r²SCAN run on Mo-doped Zn2SnO4 (P4122), 25% Mo_Sn, 3.1×10²¹ cm⁻³, periodic array of neutral dopants, at the undoped r2SCAN lattice, no spin-orbit coupling (remark: not checked against measurements) finished: calculated center of gravity of the majority-spin in-gap impurity band relative to the valence-band maximum = 1.79 eV, calculated lowest energy of the dopant-induced majority-spin band in the gap, referenced to the top of the valence band = 1.63 eV, calculated top of the majority-spin in-gap impurity band relative to the VBM = 1.93 eV, electron occupancy of the in-gap impurity band in the majority-spin channel = 100 %, Mo contribution to the majority-spin impurity band in the band gap = 73 %, contribution of the atoms neighboring Mo to the majority-spin in-gap impurity band = 16 %